When O vacancy with 2 added H atoms near the amorphous Al2O3/amorphous SiO2 interface (z = 2.1 Å into amorphous Al2O3, with z = 0 at interface 1) is calculated with HISS (remark: one site in one model; an unsure charge correction; a lower structure may be missing; not checked against measurements), the ΔE_pass relative to H2 molecules, EF at mid-gap of a-Al2O3 (negative = exothermic) is 0.37 eV. When an O atom (bonded to 1 In, 1 Ga and 2 Zn; to 1 Ga and 2 Zn without the defect; 3.55 Å from the defect) at an O vacancy (charge +2; the missing O was bonded to 1 Ga and 3 Zn; nearest metals Zn at 2.1 Å, Zn at 2.1 Å, Ga at 2.1 Å, Zn at 2.3 Å and Ga at 3.1 Å) in amorphous InGaZnO4 (a-InGaZnO4) is calculated with r²SCAN (remark: such values missed their lab check; a learned potential made the glass; the sign means little, as η is near 1), the ¹⁷O quadrupole coupling C_Q (eQV_zz/h) is 1.75 MHz and the EFG tensor asymmetry is 0.98. When bond cleavage in adsorbed SiIN(C(CH3)(NCH(CH3)2))(CH(CH3)2) yielding the adsorbates SiN(C(CH3)(NCH(CH3)2))(CH(CH3)2) and I on CoSi(100) with mixed Co/Si termination is calculated with harmonic transition-state theory on optB88-vdW//rev-vdW-DF2 (remark: the same calculation in rev-vdW-DF2 missed its lab check on barriers), the 200 °C forward rate constant, log10(k/s⁻¹) is 11.6, the 300 °C forward rate constant, log10(k/s⁻¹) is 11.9, the 400 °C forward rate constant, log10(k/s⁻¹) is 12.0 and the log₁₀(k_−1/s⁻¹), reverse step, per site with θ = 1 for each reacting adsorbate, T = 300 °C is 12.5. When Rh(C2H5)Cl2 on the mixed aluminum/rhodium-terminated RhAl (110) surface is calculated with r2SCAN+rVV10//rev-vdW-DF2 (remark: the same calculation in rev-vdW-DF2 missed its lab check), the formation energy taking Rh(s), CH4(g), HCl(g) and H2(g) as the reference states is -0.41 eV. We ran r2SCAN+rVV10 on wurtzite-type ZnO with magnesium substituted on 50% of the cation sites ((0001) thin film under +3% biaxial strain, one quasirandom Zn24Mg24O48 supercell) and found that its effective coordination number (ECN) of Zn is 4.0, its mean bond length around Zn is 1.990 Å, its effective coordination number (ECN) of Mg is 4.0, its mean bond length around Mg is 1.983 Å, its effective coordination number (ECN) of O is 4.0 and its mean bond length around O is 1.987 Å. When the gas-phase reaction Zn(acac)2(NHMe2) → Zn(acac)2 + HNMe2 (acac: acetylacetonato) is calculated with a collision-limit estimate on ωB97M-V//PBE0-D3(BJ) (remark: not checked against measurements), the log10 k∞ (s⁻¹), upper bound, 200 °C is 11.8 and the log10 k∞ (s⁻¹), upper bound, 300 °C is 12.8. We ran r²SCAN on an In atom (bonded to 5 O; 3.15 Å from the defect) at interstitial H (charge -1; as H on metal; nearest metals Ga at 1.5 Å, In at 2.3 Å, In at 2.9 Å, In at 3.1 Å and In at 3.3 Å) in non-crystalline In–Ga–Zn oxide with [In]:[Ga]:[Zn] = 2:1:1 (remark: not checked against measurements; a learned potential made the glass; usually not the lowest form at this charge; includes a lasting rearrangement of the glass; without the cell's charged background, about 0.2 eV higher per unit of positive charge; with the core hole its sign may differ) and found that its In 1s binding energy shift without final-state effects, relative to the In average in the defect-free film is 0.26 eV and its change in the atom's initial-state In 1s binding energy on introducing the defect is 0.21 eV. We ran LDA on r2SCAN geometries on shear displacement of 1/2[110] across the (001) slip plane in ruthenium metal (Fm-3m, cubic) (remark: not checked against measurements) and found that its unstable SFE with out-of-plane relaxation only is 1477 mJ/m². When the reaction [Si(H2SiO4)(OH)3]⁻(aq) ⇌ [SiO(H2SiO4)(OH)2]²⁻(aq) + H⁺(aq) (ligand, in any protonation state: silicate) is calculated with ωB97M-V/SMD//B3LYP-D4 with no outer waters and a literature proton hydration energy (remark: this method missed its lab check; the method's mean absolute error on like measurements is 4.1 log units), the pK_a at 25 °C is 14.9 and the standard Gibbs energy of reaction (ΔrG°) at 25 °C is 85.0 kJ/mol. We ran r2SCAN+rVV10//rev-vdW-DF2 on the reaction Pt(acac)* + H* → Pt* + Hacac* on Pt(111) (Hacac: acetylacetone (enol), acac: acetylacetonate) (remark: this method puts whole depositions too far uphill) and found that its reaction energy for separately adsorbed reactants and products is 0.17 eV. We ran HSE06 on a C interstitial defect (C_i) in Ge4Se3S (P-1, triclinic) (atomically ordered alloy, each species in equilibrium with its pure elemental phase) (remark: a lower state may be missing; not checked against measurements) and found that its defect formation energy with EF halfway between the VBM and CBM is 3.03 eV, its most stable charge state with the Fermi level at midgap is -2 e, its formation energy (charge +2, Fermi level at VBM) is 2.88 eV, its formation energy (charge 0, Fermi level at VBM) is 3.44 eV and its formation energy (charge -2, Fermi level at VBM) is 4.50 eV. When Ta(CH3)2(ads) → Ta(CH3)(ads) + CH3(ads) on TaSi2(10-12) with Si termination is calculated with harmonic transition-state theory on RPBE//rev-vdW-DF2, the 200 °C forward rate constant, log10(k/s⁻¹) is 11.0, the 300 °C forward rate constant, log10(k/s⁻¹) is 11.3, the 400 °C forward rate constant, log10(k/s⁻¹) is 11.5 and the log₁₀(k_−1/s⁻¹), reverse step, per site with θ = 1 for each reacting adsorbate, T = 300 °C is 6.4. We ran CCSD(T)//ωB97X-D3(BJ) on the dissociative (e,2e) ionization of gas-phase InCl(OH2) to H2O⁺ and neutral InCl (remark: not checked against measurements) and found that its thermochemical threshold at 0 K is 12.88 eV. When N2 as a molecular interstitial in an amorphous oxide with cation composition In:Zn = 1:3 (at a site beside a void where it rests at charge 0 as an N2 molecule, with N bonded to Zn at 2.06 Å, and N bonded to Zn at 2.46 Å, Fermi level at the conduction band minimum, against N2 gas) is calculated with HSE06 (remark: a learned potential made the glass; not checked against measurements; without dispersion; one site in one model), the formation energy in charge state 0 is 1.89 eV. When brookite TiO2(100) (Pbca, free-standing slab, 6 cation layers) (reference cell for hkl: 9.2 × 5.4 × 5.1 Å, adsorbate loading per face: 3 HF per 28 Å²) is calculated with r2SCAN+rVV10 (remark: not checked against measurements; some molecules are loosely bound and turn easily; sensitive to the arrangement of H), the absolute electrostatic potential energy difference between the vacuum regions on either side of the slab is 0.01 eV and the ΔIP vs. bare film (bulk VBM reference, mean of both surfaces) is -0.04 eV. When AlH(SH)⁻ formation by electron attachment to gas-phase AlH2(SH) with loss of a neutral hydrogen atom is calculated with PBE0-D3(BJ)//ωB97X-D3(BJ) (remark: not checked against measurements), the thermochemical threshold at 0 K is 1.91 eV. We ran ωB97X-D3(BJ) on gaseous Hf(OMe)4(NCMe)⁺ (doublet, cation of: (acetonitrile)tetramethoxohafnium) and found that its shortest Hf–O bond length (central atom to ligand) is 1.906 Å, its maximum Hf–O distance (central atom to ligand) is 2.270 Å, its internuclear separation R(Hf–N) is 2.298 Å, its smallest N–Hf–O valence angle is 93 deg, its largest N–Hf–O bond angle is 175 deg and its min ∠O-Hf-O is 82 deg. We ran ωB97X-D3(BJ) on gaseous ZnH(NMe2) (name: (dimethylamido)hydridozinc) and found that its zero-point energy correction is 2.400 eV. We ran DD-RSH-CAM on La-site Re (Re_La) in hexagonal lanthanum(III) oxide (P-3m1, trigonal) (remark: spin-orbit coupling matters here, and is left out; less sure for a partly filled d or f shell; r2SCAN misplaces the host's 4f levels; the host's gap may be too wide) and found that its (4+/3+) charge transition level above the VBM is 2.11 eV, its (4+/3+) charge transition level below the CBM is 4.17 eV, its (3+/2+) charge transition level above the VBM is 3.10 eV, its (3+/2+) charge transition level below the CBM is 3.18 eV, its (2+/0) charge transition level above the VBM is 3.80 eV and its (2+/0) charge transition level below the CBM is 2.48 eV. When the band of the antisymmetric C-H stretch of CH3 bonded to Si (4 modes per cell) at the reacting site after the step O-H* + SiMe3Cl → O-SiMe2Cl* + CH4 on amorphous SiO2 with 4.1 OH per nm² (1.5 nm² cell) is calculated with GGA-PBEsol (remark: such values missed their lab check in r2SCAN+rVV10; one small patch, and a learned potential made the glass; the product may have lower forms), the harmonic vibrational frequency (intensity-weighted average) is 3048 cm^-1. We ran ωB97M-V//ωB97X-D3(BJ) on dissociative electron capture by gaseous SiF4 to give SiF3 + F⁻ (remark: not checked against measurements) and found that its thermochemical threshold at 0 K is 3.68 eV. When the bond-cleaving attack of water, assisted by H3PO4, on the Si–N bond of the SiON cluster model Si(NHSiH3)(OSiH3)(OH)-NHSiH3 in the aqueous phase (extra explicit waters: 3, etchant: 1 M, mechanism: associative) is calculated with LC-ωPBE-D3(BJ)/SMD//B3LYP-D4 (remark: this method missed its lab check; in ωB97M-V/SMD it lies below a neighboring minimum, so is no barrier from that side), the G(TS2) − G(separated reactants) for H transfer at 25 °C is 30.1 kJ/mol. We ran harmonic transition-state theory on optB88-vdW//rev-vdW-DF2 on the reaction HfHNCl* → HfNCl* + H* on Hf/N-terminated HfN(100) (remark: the same calculation in rev-vdW-DF2 missed its lab check on barriers; the program warned about an electronic state) and found that its 200 °C forward rate constant, log10(k/s⁻¹) is 2.3, its 300 °C forward rate constant, log10(k/s⁻¹) is 4.3, its 400 °C forward rate constant, log10(k/s⁻¹) is 5.7 and its log₁₀(k_−1/s⁻¹), reverse step, per site with θ = 1 for each reacting adsorbate, T = 300 °C is 8.9. When H2O/Si(110):H, with each top-layer Si bonded to a single H (molecular adsorbate, areal density 0.80 nm⁻²) is calculated with r2SCAN+rVV10, the shortest adsorbate-surface O(ads)···Si(surf) contact (non-bonded) is 3.43 Å and the largest change in oxygen-hydrogen bond length on adsorption is 0.002 Å.